Mg1 S2 Se1 Zn2 [Imm2] by r²SCAN+D3(BJ)-ATM => electron effective mass 0.20 m_e
In1 S1 Sb1 [Cm] by r²SCAN+D3(BJ) => electron effective mass 0.22 m_e
K2TiBrCl5 [I4mm] by r2SCAN meta-GGA (remark: doubtful) => electron effective mass 2.37 m_e
Ba1 Sn2 Sr5 Te8 [Amm2] by DFT (PBEsol) => electron effective mass 0.38 m_e
Mg2CdZnO4 [Cmmm] by r2SCAN meta-GGA => electron effective mass 0.23 m_e
Ca2 Hg1 I4 [R-3m] by rVV10 => electron effective mass 0.83 m_e
yttrium niobate (YNbO₄) [P2/c] by BEEF-vdW => electron effective mass 1.97 m_e
Ba1 Se3 Si1 [C2/m] by HSEsol => electron effective mass 0.70 m_e